DFT results

Within LDA, Sr2CuP2O8 (C2/m) is found to have a net spin moment of 0.02 μ_B/atom.
MnCo₃Pd (Imm2, No. 44) ((010) in-plane biaxial strain of -3.6%, no out-of-plane cell relaxation) was studied in HSE, where its net spin moment equals 1.93 μ_B/atom.
Within r²SCAN, RuInO₄ (P2₁/c, No. 14) ((001) in-plane biaxial strain of +3%, no out-of-plane cell relaxation) is found to have a net spin moment of 0.50 μ_B/atom.
Within HSE, Sc8Mn3SnN2 (Amm2) is found to have a net spin moment of 0.62 μ_B/atom.
MoSn₂S₄Se₂ (C2/m, No. 12) was studied in r2SCAN+rVV10, where its net spin moment equals 0.22 μ_B/atom.
Within HSE, CuAl2O4 (Fd-3m) (+1% uniaxial strain along [001]) is found to have a net spin moment of 0.14 μ_B/atom.
Within GGA-PBEsol, MnNi₆Zn (P4/mmm, No. 123) is found to have a net spin moment of 0.64 μ_B/atom.
Within HSE, MgV₂P₂O₁₀ (C2/m, No. 12) (+2% uniaxial strain parallel to [010]) is found to have a net spin moment of 0.13 μ_B/atom.
Fe4Pt4Ni (I4/mmm) (at 8 GPa) was studied in GGA-PBEsol, where its net spin moment equals 1.44 μ_B/atom.
MnFe₂Ni (P4/mmm, No. 123) was studied in GGA-PBEsol (remark: doubtful), where its net spin moment equals 0.70 μ_B/atom.
MnNbCo₄ (F4̄3m, No. 216) was studied in r²SCAN, where its net spin moment equals 1.53 μ_B/atom.
PtCo₂PdNi₄ (Pmmm, No. 47) (+1% uniaxial strain parallel to [100]) was studied in GGA-PBEsol, where its net spin moment equals 0.89 μ_B/atom.
Within r2SCAN+rVV10, FeBr₃ (R3̄, No. 148) is found to have a net spin moment of 0.00 μ_B/atom.
SmMn2Sn2 (I4/mmm) was studied in PBEsol+SOC (remark: not the ground state), where its net spin moment equals 2.39 μ_B/atom.
CrRu5Si4 (P4/mmm) was studied in mBEEF (remark: not the ground state), where its net spin moment equals 0.26 μ_B/atom.
Within r²SCAN, Cu₃InO₆ (Cmmm, No. 65) is found to have a net spin moment of 0.39 μ_B/atom.
MoTlO4 (Cmmm) was studied in WC, where its net spin moment equals 0.15 μ_B/atom.
MnI₃ (P6₃/mcm, No. 193) (↑↓↑↓ spin order) was studied in LDA, where its net spin moment equals 0.00 μ_B/atom.
Within HSEsol, PuGe3 (Pm-3m) (remark: not the ground state) is found to have a net spin moment of 0.00 μ_B/atom.
Within TASK, BaFeGeO₆ (P312, No. 149) is found to have a net spin moment of 0.22 μ_B/atom.
Within LDA, TiMnAs (P6̄2m, No. 189) is found to have a net spin moment of 0.09 μ_B/atom.
Pd₃RhNi (Cm, No. 8) was studied in LDA, where its net spin moment equals 0.32 μ_B/atom.
Within r²SCAN, V₆NiSi (Pm3̄, No. 200) is found to have a net spin moment of 0.35 μ_B/atom.
Within mBEEF, VHf3S4Te4 (P3m1) (+1.2% shear strain between [11-20] and [0001]) is found to have a net spin moment of 0.10 μ_B/atom.
FeCoSe (P3̄m1, No. 164) was studied in rev-vdW-DF2, where its net spin moment equals 1.10 μ_B/atom.
Within LDA (VWN), FeIr₂Ge (Fm3̄m, No. 225) is found to have a net spin moment of 0.91 μ_B/atom.
NaCrS2 (P-3m1) (on the lattice of NaCrSe2) was studied in HISS, where its net spin moment equals 0.75 μ_B/atom.
Ir2CoPdSi2 (P3m1) (-3% biaxial strain in the (0001) plane) was studied in HSEsol, where its net spin moment equals 0.29 μ_B/atom.
CrCd₃ (Pm3̄m, No. 221) was studied in WC (remark: not the ground state), where its net spin moment equals 0.95 μ_B/atom.
Pb₂FeBiO₆ (Fm3̄m, No. 225) was studied in GGA-PBEsol, where its net spin moment equals 0.29 μ_B/atom.
Within GGA-PBEsol, Co₂AuSn (P4/mmm, No. 123) ((100) biaxial strain, ε = -1%) is found to have a net spin moment of 0.30 μ_B/atom.
Within AM05, Mn₂CuC (R3̄m, No. 166) is found to have a net spin moment of 1.19 μ_B/atom.